{"formula": "WCo2", "sg": "Fd-3m, no. 227", "xc": "DFT-LDA", "DOS within ~0.2 eV of EF [states/eV per atom]": 1.614, "maximum atom-resolved spin moment [μB]": 0.000}
{"formula": "CaLa2Al2", "sg": "Cmmm", "xc": "PET-MAD-S 1.6 (machine-learned potential)", "remark": "without LO-TO splitting", "highest-frequency Γ mode without LO–TO splitting [cm^-1]": 304}
{"formula": "AlIn3P4", "sg": "P-43m, no. 215", "case": "[111] axis strained uniaxially by -1%", "xc": "r2SCAN meta-GGA", "remark": "without LO-TO splitting", "highest-frequency Γ mode without LO–TO splitting [cm^-1]": 401}
{"formula": "ScGeNO2", "sg": "Imma, no. 74", "xc": "r2SCAN meta-GGA", "atomic volume [Å3/atom]": 10}
{"formula": "MgCdZnO3", "sg": "P-3m1", "case": "-3% uniaxial strain along [0001], other dimensions held", "xc": "HSE06 hybrid DFT", "theoretical energy gap [eV]": 2.8}
{"formula": "VFe3Se4", "sg": "P-43m, no. 215", "xc": "DFT (PBEsol)", "lowest optical phonon frequency at Γ (imaginary shown as negative) [cm^-1]": 60.29}
{"formula": "BeCdSn2Bi4", "sg": "I-4, no. 82", "xc": "PET-OMAD-S (machine-learned potential)", "formation energy per atom [eV atom⁻¹]": 0.2}
{"formula": "Al4NAs3", "sg": "Amm2, no. 38", "case": "(001) in-plane biaxial strain of +0.5%", "xc": "DFT (PBEsol)", "theoretical energy gap [eV]": 0.0}